{"formula": "clean (0001) surface of ruthenium", "case": "intact adsorbed GaCl3, θ = 0.99 nm⁻²", "xc": "r2SCAN on r2SCAN+rVV10 geometries", "remark": "at best metastable, as a reacted form is lower", "work function with the adsorbate [eV]": 4.98}
{"formula": "clean (111) surface of iridium", "case": "reacted GaMe3 (split into CH3Ga (on Ir) and 2 × CH3 (on Ir)), θ = 0.98 nm⁻²", "xc": "r2SCAN on r2SCAN+rVV10 geometries", "remark": "other products may be lower", "work function with the adsorbate [eV]": 4.79}
{"formula": "clean (110) surface of molybdenum", "case": "intact adsorbed 1,2,4-triazole, θ = 0.89 nm⁻²", "xc": "r2SCAN on r2SCAN+rVV10 geometries", "work function with the adsorbate [eV]": 4.05}
{"formula": "clean (111) surface of copper", "case": "intact adsorbed BCl3, θ = 1.14 nm⁻²", "xc": "r2SCAN on r2SCAN+rVV10 geometries", "work function with the adsorbate [eV]": 4.87}
{"formula": "CoSi2(111) without adsorbates, its outer trilayer consisting of one Co plane between two Si planes", "case": "intact adsorbed TiF4, θ = 0.91 nm⁻²", "xc": "r2SCAN on r2SCAN+rVV10 geometries", "work function with the adsorbate [eV]": 5.41}
{"formula": "clean NiSi(010) surface (indexed in Pnma with b as the shortest axis)", "case": "intact adsorbed Pt(MeCp)Me3, θ = 0.89 nm⁻²", "xc": "r2SCAN on r2SCAN+rVV10 geometries", "remark": "the thin slab distorts; the surface is metastable, as it has a lower form; partly dissociated, with a bond stretched by over 18%; at best metastable, as a reacted form is lower", "work function with the adsorbate [eV]": 4.09}
{"formula": "pristine RuAl(110)", "case": "intact adsorbed RuCp2, θ = 1.00 nm⁻²", "xc": "r2SCAN on r2SCAN+rVV10 geometries", "remark": "at best metastable, as a reacted form is lower", "work function with the adsorbate [eV]": 3.64}
{"formula": "clean (111) surface of aluminum", "case": "adsorbed product of the step MoF6 → MoF5* + F*, θ = 0.91 nm⁻²", "xc": "r2SCAN on r2SCAN+rVV10 geometries", "remark": "the product may have lower forms", "work function with the adsorbate [eV]": 5.14}